DFT results

When V4O7 in P-1 is calculated with r2SCAN+U, the C$_{24}$ is -10.5 GPa, the C$_{25}$ is -14.2 GPa, the C$_{26}$ is -4.3 GPa, the C$_{34}$ is 12.7 GPa, the C$_{35}$ is 10.7 GPa and the C$_{36}$ is 5.3 GPa.

We ran r²SCAN on Zr$_4$Ga$_2$CN in No. 164 and found that its C$_{11}$ is 273 GPa, its C$_{12}$ is 75.8 GPa, its C$_{13}$ is 89.2 GPa, its C$_{33}$ is 246 GPa, its C$_{44}$ is 103 GPa and its C$_{14}$ is 0.6 GPa.

When C$_5$H$_4$MgN$_2$O$_5$ in No. 4 is calculated with r2SCAN+rVV10, the C$_{46}$ is -0.6 GPa.

We ran r²SCAN on Y$_2$Pd$_6$As$_3$ in No. 189 and found that its C$_{11}$ is 179 GPa, its C$_{12}$ is 112 GPa, its C$_{13}$ is 96.7 GPa, its C$_{33}$ is 166 GPa and its C$_{44}$ is 36.6 GPa.

We ran r²SCAN on Ta$_4$Nb$_3$ in No. 166 and found that its C$_{11}$ is 264 GPa, its C$_{12}$ is 151 GPa, its C$_{13}$ is 161 GPa, its C$_{33}$ is 248 GPa, its C$_{44}$ is 54.4 GPa and its C$_{14}$ is -3.7 GPa.

When Zr3Fe2Ga4 in C2/m is calculated with r²SCAN, the C$_{11}$ is 202 GPa, the C$_{12}$ is 99.1 GPa, the C$_{13}$ is 54.2 GPa, the C$_{22}$ is 226 GPa, the C$_{23}$ is 65.8 GPa and the C$_{33}$ is 236 GPa.

We ran r2SCAN+U on Bi$_4$Mn$_3$ScO$_{12}$ in No. 5 and found that its C$_{11}$ is 188 GPa, its C$_{12}$ is 49.7 GPa, its C$_{13}$ is 81.7 GPa, its C$_{22}$ is 140 GPa, its C$_{23}$ is 43.9 GPa and its C$_{33}$ is 245 GPa.

When MoPt$_5$Zn$_4$ in No. 123 is calculated with r²SCAN, the C$_{11}$ is 384 GPa, the C$_{12}$ is 92.9 GPa, the C$_{13}$ is 172 GPa, the C$_{33}$ is 268 GPa, the C$_{44}$ is 90.8 GPa and the C$_{66}$ is 65.5 GPa.

We ran r²SCAN on Mg$_2$Ge (dimagnesium germanide) in No. 189 and found that its C$_{11}$ is 116 GPa, its C$_{12}$ is 35.7 GPa, its C$_{13}$ is 27.6 GPa, its C$_{33}$ is 114 GPa and its C$_{44}$ is 27.9 GPa.

We ran r2SCAN+rVV10 on ordered Hf$_{0.2}$Ti$_{0.8}$Te$_2$ in No. 164 and found that its C$_{11}$ is 82.1 GPa, its C$_{12}$ is 18.0 GPa, its C$_{13}$ is 15.3 GPa, its C$_{33}$ is 35.1 GPa, its C$_{44}$ is 15.6 GPa and its C$_{14}$ is -5.4 GPa.

We ran r²SCAN on Y$_6$AuS$_5$ in No. 12 and found that its C$_{46}$ is 21.9 GPa.

We ran r²SCAN on Sc2HfNbN4 in P2/m and found that its C$_{11}$ is 480 GPa, its C$_{12}$ is 131 GPa, its C$_{13}$ is 148 GPa, its C$_{22}$ is 487 GPa, its C$_{23}$ is 153 GPa and its C$_{33}$ is 468 GPa.

When Ti$_5$AlPb$_2$ in No. 140 is calculated with r²SCAN, the C$_{11}$ is 203 GPa, the C$_{12}$ is 53.2 GPa, the C$_{13}$ is 64.5 GPa, the C$_{33}$ is 178 GPa, the C$_{44}$ is 57.3 GPa and the C$_{66}$ is 67.4 GPa.

When Fe$_{15}$Si in No. 221 is calculated with r²SCAN, the C$_{11}$ is 226 GPa, the C$_{12}$ is 153 GPa and the C$_{44}$ is 99.5 GPa.

When Ba$_4$AlNbO$_8$ in No. 14 is calculated with r²SCAN, the C$_{44}$ is 37.8 GPa, the C$_{55}$ is 42.1 GPa, the C$_{66}$ is 39.5 GPa, the C$_{15}$ is 1.8 GPa, the C$_{25}$ is -2.4 GPa and the C$_{35}$ is 17.3 GPa.

When CaZn2GaAl in Imm2 is calculated with r²SCAN, the C$_{44}$ is 44.7 GPa, the C$_{55}$ is 44.6 GPa and the C$_{66}$ is 38.6 GPa.